DFT results

Calculations on tetragonal Y₂CoInC (P4/mmm, No. 123) with r2SCAN yield a L* value of 76, a CIE a* of -1, a CIELAB b* of 1 and a C* value in CIELAB color space of 2. With r2SCAN, we obtain for orthorhombic Ba₂InSi (Amm2, No. 38) a L* value of 71, a CIE a* of 2, a CIELAB b* of -3 and a C* value in CIELAB color space of 4. With r²SCAN+rVV10, we obtain for orthorhombic NH₄InI₃ (Pmm2, No. 25) a L* value of 41, a CIE a* of -1, a CIELAB b* of -9 and a C* value in CIELAB color space of 9. With r2SCAN, we obtain for rhombohedral Sc₂InN (R-3m, No. 166) a L* value of 74, a CIE a* of 0.00, a CIELAB b* of 4 and a C* value in CIELAB color space of 4.